Computed values

- ordered Hg0.5Zn0.5S0.5Se0.5(0 1 0) slab [Pm, No. 6], 14.1 Å thin film: r2SCAN+SOC (remark: doubtful: it includes the strain energy of another functional's geometry) surface energy σ 0.24 J/m^2
- CaCo2B2N(1 0 0) slab [I4/mmm, No. 139], 5.1 Å thin film: r2SCAN+rVV10 surface energy σ 2.35 J/m^2
- Hf2TiN(0 1 0) slab [Immm, No. 71], 10.2 Å thin film: PET-MAD-S 1.6 (machine-learned potential) surface energy σ 2.09 J/m^2
- Y2ScAu2(1 0 1) slab [P4/mbm, No. 127], 11.8 Å thin film: r2SCAN+SOC (remark: doubtful: it includes the strain energy of another functional's geometry) surface energy σ 1.28 J/m^2